First-principles data

RPBE ΔSCF on r2SCAN+rVV10 geometries gives a B atom (bonded to 3 C, and to 3 Ir of the surface) of intact adsorbed BMe3 on bare Ir(111) (coverage 0.98 per nm²) (remark: its lab check passed, but had no case like this; at best metastable, as a reacted form is lower) a B 1s core-level binding energy (CLBE, Fermi-level reference, aligned to one measured peak) of 189.38 eV.
RPBE ΔSCF on r2SCAN+rVV10 geometries gives a B atom (bonded to 3 H, and to 3 Mo of the surface) of intact adsorbed BH3 on adsorbate-free Mo (110) facet (coverage 0.89 per nm²) (remark: its lab check passed, but had no case like this) a B 1s core-level binding energy (CLBE, Fermi-level reference, aligned to one measured peak) of 188.73 eV.
PBEsol ΔSCF on r2SCAN+rVV10 geometries gives a B atom (in BClH3N2; bonded to N and Cl, and to N of the surface) of the adsorbed product of the step N-BCl2* + N2H4 → N-BCl(NHNH2)* + HCl (earlier: BCl3 binds at N-H and loses Cl as HCl) on β-Si3N4(0001) with 6.0 NH2 and 6.0 NH per nm² (coverage 0.67 per nm²) (remark: its lab check passed, but had no case like this; the product may have lower forms) a B 1s core ionization energy (relative to the vacuum level of the surface with no adsorbate, calibrated using one experimental peak) of 195.19 eV.
PBEsol ΔSCF on r2SCAN+rVV10 geometries gives a B atom (bonded to 3 Cl, and to O of the surface) of intact adsorbed BCl3 on F-terminated monoclinic HfO$_{2}$(001) (7.6 bridging F/nm²) (coverage 0.95 per nm²) (remark: its lab check passed, but had no case like this; one of several forms of this termination; the surface is metastable, as it has a lower form; partly dissociated, with a bond stretched by over 18%) a B 1s core ionization energy (relative to the vacuum level of the surface with no adsorbate, calibrated using one experimental peak) of 198.19 eV.
PBEsol ΔSCF on r2SCAN+rVV10 geometries gives a B atom (in BCl; bonded to Cl, and to 2 O of the surface) of the adsorbed product of the step O-H* + O-BCl2* → (O)2BCl* + HCl (earlier: BCl3 binds at O-H and loses Cl as HCl) on α-cristobalite SiO$_{2}$(101) surface with 4.9 single silanol groups per nm² (coverage 0.61 per nm²) (remark: its lab check passed, but had no case like this; the product may have lower forms) a B 1s core ionization energy (relative to the vacuum level of the surface with no adsorbate, calibrated using one experimental peak) of 199.30 eV.
HSE06 ΔSCF on r2SCAN+rVV10 geometries gives a B atom (bonded to 3 F, and to N of the surface) of intact adsorbed BF3 on clean (10$\bar{1}$0)-oriented GaN surface (coverage 1.01 per nm²) (remark: its lab check passed, but had no case like this; partly dissociated, with a bond stretched by over 18%) a B 1s core ionization energy (relative to the vacuum level of the surface with no adsorbate, calibrated using one experimental peak) of 198.16 eV.
PBEsol ΔSCF on r2SCAN+rVV10 geometries gives a B atom (bonded to 3 Cl, and to 3 Co of the surface) of intact adsorbed BCl3 on adsorbate-free Co (0001) facet (coverage 1.19 per nm²) (remark: its lab check passed, but had no case like this; at best metastable, as a reacted form is lower) a B 1s core-level binding energy (CLBE, Fermi-level reference, aligned to one measured peak) of 191.76 eV.
r2SCAN ΔSCF on r2SCAN+rVV10 geometries predicts that a B atom (in BH3; bonded to 3 H, and to 2 Si of the surface) of reacted BH3 (inserted into a surface Si-Si bond) on (2×1)-reconstructed Si(100) surface with each dimer atom capped by one Cl (coverage 0.85 per nm²) (remark: its lab check passed, but had no case like this; other products may be lower) has a B 1s core ionization energy (relative to the vacuum level of the surface with no adsorbate, calibrated using one experimental peak) of 193.77 eV.